Simulation summary

Ta<sub>3</sub>HfIn<sub>3</sub>Ba<sub>5</sub>O<sub>18</sub> in C2/m by G0W0 with spin-orbit coupling -> theoretical energy gap 4.67 eV
Be<sub>7</sub>HgTe<sub>8</sub> in C2 by HSE06 hybrid DFT -> theoretical energy gap 2.40 eV
Ta<sub>2</sub>LaNaO<sub>7</sub> in Cmc2<sub>1</sub> by HSE06 hybrid DFT -> theoretical energy gap 4.34 eV
Pb<sub>2</sub>InCu in Ccce by r2SCAN meta-GGA -> theoretical energy gap 0.00 eV
RbY2AgSe4 in Cmcm by r²SCAN+rVV10 -> theoretical energy gap 1.48 eV
FeMg<sub>5</sub>GeO<sub>8</sub> in Immm by HSE06 hybrid DFT -> theoretical energy gap 3.10 eV
CsAlO<sub>4</sub>Te in Cmc2<sub>1</sub> by HSE06 hybrid DFT -> theoretical energy gap 4.91 eV
NaBa2Sr2SiS4 in I-4 by HSE06 hybrid DFT -> theoretical energy gap 2.12 eV
Mo<sub>2</sub>NbNaS<sub>6</sub> in P-3 by r²SCAN+rVV10 -> theoretical energy gap 0.69 eV
BaTlI<sub>3</sub> in Pnma by HSE06 hybrid DFT -> theoretical energy gap 3.48 eV
ScGdRb<sub>2</sub>O<sub>4</sub> in Pnnm by HSE06 hybrid DFT -> theoretical energy gap 4.98 eV
Li2MgO2 in P63/mmc by HSE06 hybrid DFT -> theoretical energy gap 5.32 eV